Calculated properties

compound  space group  method  result  observed
PrFeO3  Pnma  r2SCAN+U  incompressibility 180 GPa  -
RbBiSiS4  P21/c  r2SCAN+rVV10  elastic shear modulus 15.4 GPa; modulus of elasticity in tension 38.1 GPa; ν 0.24; ρ_calc 4.08 g cm⁻³; modulus of hydrostatic compression 23.6 GPa; universal anisotropy factor AU 0.91  RbBiSiS4 (monoclinic): density = 4.015 g/cm³ (153 K, X-ray density)
Ag3Bi2SnSe6  C2/m  DFT-r2SCAN  shortest Ag–Se distance 2.84 Å; shortest Sn–Se distance 2.91 Å; shortest Bi–Se distance 2.94 Å  -
Co4NiRh2Pt2  C2/m  DFT-r2SCAN  free-carrier plasma frequency 5.02 eV; √⟨v_F²⟩ 4.13 ×10⁵ m/s; figure of merit ρ0λ 10.3 ×10⁻¹⁶ Ω m²; minimum plasma energy ħω_p 4.40 eV; Drude plasma energy (maximum over directions) 5.30 eV; ρλ product along the best axis 8.86 ×10⁻¹⁶ Ω m²  -
Cr4ZnGeC2  P-6m2  DFT-r2SCAN  average partial charge on chromium by Bader partitioning 1.06 e; average partial charge on zinc by Bader partitioning -0.43 e; average partial charge on germanium by Bader partitioning -0.62 e; average partial charge on carbon by Bader partitioning -1.60 e  -
ordered Sr0.5Ca0.5O2  C2/m  GW (G0W0@r2SCAN)  computed band-gap energy 5.6 eV  -
ZnMnP2O7  P21/c  r2SCAN+U  total magnetic moment per atom 0.0 μB/atom  -
MgGaAlSe4  I-4  r2SCAN+rVV10  shortest Al–Se distance 2.40 Å; shortest Ga–Se distance 2.41 Å; shortest Mg–Se distance 2.57 Å  -